[DFT (PBEsol)] Bi₂O₂Te (I4/mmm), under biaxial strain of -1.6% in the (110) plane (remark: without LO-TO splitting): ω_max(Γ) = 417 cm-1